Computed values

polar o-phase (Pca21) ZrO2 (011) film with 8 layers of metal ions and vacuum on both sides, bulk polarization along c, N in place of O on the positive termination and H⁺ bound to the negative one, 1 of each per 38 Å² cell by r²SCAN+rVV10 (remark: not checked against measurements) => surface stress along the 5.27 Å cell edge (tensile positive) -0.32 N/m, surface stress in the in-plane direction orthogonal to the 5.27 Å edge of the surface cell (positive values tensile) 4.02 N/m, absolute shear surface stress along the 5.27 Å lattice vector 0.09 N/m